rhombohedral Ba₂NiGe [No. 160]; rev-vdW-DF2; density of states N(E) averaged over approximately E_F ± 0.2 eV 0.797 states/eV per atom; average band velocity magnitude at E_F 2.614 10⁵ m/s
YHf4Ru5 [P4/mmm]; N12; density of states N(E) averaged over approximately E_F ± 0.2 eV 0.236 states/eV per atom
tetragonal Ti₂VCN₂ [No. 139]; LDA; density of states N(E) averaged over approximately E_F ± 0.2 eV 0.411 states/eV per atom
cubic ScZrZn₂ [No. 225], (110) surface, 7.0 Å thick film; LDA; density of states N(E) averaged over approximately E_F ± 0.2 eV 1.022 states/eV per atom
MgRhZn, slab model of the (001) surface, film thickness ~14 Å, plane indexed on the ordered lattice, Ag replacing the outermost Mg atoms; rev-vdW-DF2; density of states N(E) averaged over approximately E_F ± 0.2 eV 0.368 states/eV per atom
orthorhombic Mg₂Ir₂Al [No. 71]; HSE12s; density of states N(E) averaged over approximately E_F ± 0.2 eV 0.250 states/eV per atom
MgZrPdCu [F-43m], (110) surface, 13.6 Å film; LDA; density of states N(E) averaged over approximately E_F ± 0.2 eV 0.793 states/eV per atom
monoclinic Ba₄Sr₃Ca₂ [No. 12]; vdW-DF3-opt2; density of states N(E) averaged over approximately E_F ± 0.2 eV 1.447 states/eV per atom
MgScRhZn [F-43m], (110) surface, 4.5 Å film; LDA; density of states N(E) averaged over approximately E_F ± 0.2 eV 0.984 states/eV per atom
tetragonal Y₅GaAl₄ [No. 123], (110) surface, 7.5 Å thick film; r2SCAN; density of states N(E) averaged over approximately E_F ± 0.2 eV 0.919 states/eV per atom
monoclinic Ti₂V₂C₃ [No. 12], (001) surface, 14.8 Å thick film; r2SCAN (remark: doubtful: the cells may be in different spin or electronic states, so their differences needn't come from the stated change); density of states N(E) averaged over approximately E_F ± 0.2 eV 0.418 states/eV per atom
ZrMoTe4 [Cm]; rVV10; density of states N(E) averaged over approximately E_F ± 0.2 eV 0.672 states/eV per atom